Calculated properties

compound	space group	case	experiment	functional	remark	result
P4S5	P21/m	+1.5% uniaxial strain along [001], other dimensions held	-	r2SCAN+D3(BJ)	doubtful	hole mass (harmonic mean over directions) 2.087 m_e
Mg₂Pb₃Se₅	I4/mmm, no. 139	+1.6% [100] uniaxial strain, lateral dimensions fixed	-	optB88-vdW	-	hole mass (harmonic mean over directions) 0.227 m_e
Ga₅AlP₅As	Cm, no. 8	(001)-plane biaxial strain: -0.5%	-	vdW-DF2	-	hole mass (harmonic mean over directions) 0.240 m_e
perovskite potassium zinc fluoride	Pm3̄m, no. 221	uniaxial strain ε = -2% along [001]	-	PBE+D3	doubtful	hole mass (harmonic mean over directions) 1.103 m_e
Mo₄S₇Se	P3m1, no. 156	(0001)-plane biaxial strain: -0.5%	-	GFN1-xTB (tight binding)	doubtful: it relaxed to a cell whose proportions differ from the given one's by over 8%	hole mass (harmonic mean over directions) 1.099 m_e; energy relative to the unstrained cell 0.493 meV/atom; mean in-plane stress, positive in tension -0.907 GPa
CdZnSe2	P-4m2	+1% biaxial strain in the (001) plane	-	AM05	-	hole mass (harmonic mean over directions) 0.182 m_e
Be₃CdS₂Se₂	R3m, no. 160	same cell size and shape as Be₃ZnS₂Se₂	-	PBEsol	-	hole mass (harmonic mean over directions) 0.498 m_e
hafnium titanate	P2₁, no. 4	-	-	PBE	doubtful	hole mass (harmonic mean over directions) 3.182 m_e
Ga₅Al₃Se₈	P3m1, no. 156	-	-	r2SCAN+D3(BJ)	-	hole mass (harmonic mean over directions) 0.426 m_e
defect chalcopyrite ZnGa2Se4	I-4	+3% biaxial strain in the (001) plane	-	GLLB-SC	-	hole mass (harmonic mean over directions) 0.465 m_e
AlInGa4P4As2	Cm	-1% biaxial strain in the (100) plane	-	r2SCAN	-	hole mass (harmonic mean over directions) 0.237 m_e
2H-silicon carbide	-	-2.25% [112̄0] uniaxial strain, lateral dimensions fixed	unstrained SiC (α, P63mc): hole mass = 1 m_e (weighted average)	rev-vdW-DF2	-	hole mass (harmonic mean over directions) 0.696 m_e; energy relative to the unstrained cell 8.560 meV/atom; uniaxial stress, positive in tension -11.89 GPa
ZrTiSn₂S₈	-	2D sheet	-	PBEsol	-	hole mass (harmonic mean over directions) 0.625 m_e
Pb₄SSe₂Te	R3m, no. 160	(0001)-plane biaxial strain: -0.5%	-	LDA	-	hole mass (harmonic mean over directions) 0.115 m_e
fluorite CdF2	Fm-3m	-	-	PBE	-	hole mass (harmonic mean over directions) 2.744 m_e
hafnium tetrachloride	P2/c, no. 13	uniaxial strain ε = +1% along [001]	-	PBE+D3(BJ)	doubtful	hole mass (harmonic mean over directions) 1.710 m_e
GaScO3	Cm	on the lattice of GaAlO3	-	LDA	-	hole mass (harmonic mean over directions) 1.801 m_e
STO	P4mm, no. 99	(001)-plane biaxial strain: +1.6%	-	PBEsol	doubtful	hole mass (harmonic mean over directions) 1.148 m_e
SnGe4SeTe4	Cm	-1% biaxial strain in the (100) plane	-	SCAN	-	hole mass (harmonic mean over directions) 0.182 m_e
HfSn₂SiO₈	C2/m, no. 12	-	-	PBE	-	hole mass (harmonic mean over directions) 1.735 m_e
Hf₂TiSiO₈	I4̄m2, no. 119	-	-	PBE+U	-	hole mass (harmonic mean over directions) 4.870 m_e
InGaAlN3	Cm	-	-	revPBE	-	hole mass (harmonic mean over directions) 0.498 m_e
TaNbN2	C2	-2.4% uniaxial strain along [100]	-	revTPSS	-	hole mass (harmonic mean over directions) 0.789 m_e; energy relative to the unstrained cell 13.15 meV/atom; uniaxial stress, positive in tension -16.16 GPa
MgCu₂TiO₄	C2/m, no. 12	(100)-plane biaxial strain: +2%	-	PBE	doubtful	hole mass (harmonic mean over directions) 3.685 m_e